[DFT (r2SCAN)] NaCdGe (Imm2): reflectivity at 450 nm = 55 %, reflectivity at 550 nm = 50 %, reflectivity at 633 nm = 44 %, reflectivity at 650 nm = 43 %
[r2SCAN+U shifted to the HSE06 gap] Sr3NiGe2O8 (P-3m1, no. 164): direct-transition absorption onset at α = 1 × 10⁴ cm⁻¹ = 5.36 eV, calculated E_onset − Eg = 0.11 eV, direct-transition absorption onset at α = 10 × 10⁴ cm⁻¹ = 5.66 eV, coefficient of direct absorption for 589 nm light = 0.00 per μm, photovoltaic efficiency limit of a 0.5 μm film from direct optical transitions = 0.0 %
[hybrid DFT (HSE06)] Na2Sc(CO3)(PO4) (P2_1/m, no. 11): calculated minimum vertical gap between the valence and conduction bands = 6.58 eV, calculated band gap including spin-orbit coupling = 6.55 eV
[DFT (r2SCAN)] VCr2Pt9 (P4/mmm, no. 123): average Bader charge of V = 1.43 e, average Bader charge of Cr = 1.18 e, average Bader charge of Pt = -0.42 e
[DFT (r2SCAN)] TlHg3F7 (C2/m): 2p-projected electron count per F site in the occupied bands = 5.7, centroid of the occupied F 2p PDOS (E_VBM = 0) = -2.85 eV
[DFT (r2SCAN)] NaCu2PSe4 (I-42m, no. 121): principal component of the electric field gradient at the sodium site = 1.09 ×10²¹ V/m², (Vxx − Vyy)/Vzz at the Na site = 0.00, Na NQCC (absolute value) = 2.75 MHz, highest ν_NQR(Na) = 1.37 MHz, principal component of the electric field gradient at the copper site = 1.15 ×10²¹ V/m², (Vxx − Vyy)/Vzz at the Cu site = 0.00
[DFT (r2SCAN)] TlH2Cl3 (C2/c, no. 15): energy separation ΔE to the next valence band = 0.00 eV
[DFT (r2SCAN)] Mo4Rh3Pt2 (C2/m): unscreened Drude plasma frequency ħω_p = 4.80 eV, minimum unscreened plasma energy over polarizations = 4.26 eV, lowest-energy plasmon = 12.71 eV, −ε1/ε2 at 633 nm = 0.15, solar-weighted absorptance of an optically thick sample = 30 %, T_vis of a 10 nm film = 10 %
[DFT (r2SCAN)] Cu3Au (Pmmn, no. 59): formation energy = -0.03 eV/atom; vs experiment: Cu3Au (L12, Pm-3m): formation enthalpy -26.8 kJ/mol
[r2SCAN+rVV10] C18H12O4S4 (P-1, no. 2): average volume of carbon atoms by Bader partitioning = 9.8 Å3, average volume of hydrogen atoms by Bader partitioning = 5.8 Å3, average volume of oxygen atoms by Bader partitioning = 15.4 Å3, average volume of sulfur atoms by Bader partitioning = 24.0 Å3
[DFT (r2SCAN)] SrLa4Zn5 (P4/mmm, no. 123): average volume of strontium atoms by Bader partitioning = 21.8 Å3, average volume of lanthanum atoms by Bader partitioning = 25.9 Å3, average volume of zinc atoms by Bader partitioning = 28.9 Å3
[DFT (r2SCAN)] MnNi3Al4 (Pmmm): average volume of manganese atoms by Bader partitioning = 16.9 Å3, average volume of nickel atoms by Bader partitioning = 17.8 Å3, average volume of aluminum atoms by Bader partitioning = 6.8 Å3
[DFT (r2SCAN)] Cs4KPb3F12 (Im-3m): nearest-neighbour Pb–F distance = 2.28 angstrom, nearest-neighbour K–F distance = 2.50 angstrom, nearest-neighbour Cs–F distance = 3.38 angstrom
[DFT (r2SCAN)] NiIr3 (P-6m2, no. 187): abs(m_spin) on Ni (SOC) = 0.80 Bohr magnetons
[DFT (r2SCAN)] Pb2Al2Si2O9 (Pbcn): principal component of the electric field gradient at the lead site = 27.1 ×10²¹ V/m², (Vxx − Vyy)/Vzz at the Pb site = 0.33, principal component of the electric field gradient at the silicon site = 2.54 ×10²¹ V/m², (Vxx − Vyy)/Vzz at the Si site = 0.25
[r2SCAN+rVV10] LiBaTe2 (P4/nmm, no. 129): Re εr at 633 nm wavelength = 1.7, imaginary part of the dielectric function at 633 nm = 0.93
[DFT (r2SCAN)] Hf5GaSb3 (P63/mcm): nearest-neighbour Hf–Ga distance = 2.72 angstrom, shortest Hf–Hf distance = 2.88 angstrom, nearest-neighbour Hf–Sb distance = 2.93 angstrom
[DFT (r2SCAN)] SrPdIO6 (C2): 4d-projected electron count per Pd site in the occupied bands = 8.1, centroid of the occupied Pd 4d PDOS (E_VBM = 0) = -3.36 eV, 5p-projected electron count per I site in the occupied bands = 1.4, centroid of the occupied I 5p PDOS (E_VBM = 0) = -7.45 eV, 2p-projected electron count per O site in the occupied bands = 4.9, centroid of the occupied O 2p PDOS (E_VBM = 0) = -3.80 eV
[DFT (r2SCAN)] KRhNpS3 (Cmcm, no. 63): calculated E_gap = 0.18 eV
[hybrid DFT (HSE06)] ZrSBr (Pmmn): calculated E_gap = 0.00 eV
[DFT (r2SCAN)] KNaPdH4 (I-4m2, no. 119): energy above the convex hull = 29 meV per atom, crystal binding energy relative to isolated atoms = 2.50 eV/atom, crystallographic density Dx = 2.55 g/cm^3
[DFT (r2SCAN)] HoCu4In (F-43m, no. 216): elastic tensor component C11 = 185 GPa, elastic tensor component C12 = 86.2 GPa, elastic tensor component C44 = 69.3 GPa
[DFT (r2SCAN)] MgV4Ir5 (P4/mmm, no. 123): reflectivity at 450 nm = 60 %, reflectivity at 550 nm = 60 %, reflectivity at 633 nm = 60 %, reflectivity at 650 nm = 60 %
[DFT (r2SCAN)] HfZrCN (R3m, no. 160): reflectivity at 450 nm = 20 %, reflectivity at 550 nm = 21 %, reflectivity at 633 nm = 47 %, reflectivity at 650 nm = 52 %